According to PBEsol, Ti₂NiAu (P4mm) has a direction-averaged resistivity scaling figure of merit (ρ0λ) of 12.63 10⁻¹⁶ Ω m², an in-plane ρ0 × λ (⊥ c) of 10.72 10⁻¹⁶ Ω m², a ρλ along the c-axis of 19.64 10⁻¹⁶ Ω m², a VRH Poisson's ratio of 0.321, a polycrystalline longitudinal sound velocity of 5.023 km s⁻¹ and a transverse acoustic velocity vT in polycrystalline form of 2.580 km s⁻¹.
At the vdW-DF level, Sr2Pd2Au2SiGe3 (C2) shows an electronic DOS in a window of about ±0.4 eV centered on the Fermi energy of 0.437 states/eV per atom.
According to r2SCAN+D3(BJ), AsSCl (P6₃mc) (remark: without LO-TO splitting) has an ω_max(Γ) of 358 cm^-1.
According to TM, Sb2S2Te (R-3m) has an electron effective mass m* of 0.14 m₀.